DFT results

Task: estimate the PET-OMAD-S (machine-learned potential) result for monoclinic Cu₃AsS₄ [Pc, No. 7].
Answer: bulk modulus 69 GPa

Q: What does MACE-MPA-0 (machine-learned potential) give for CdSnAsSb [Cc]?
A: The bulk modulus is 41 GPa.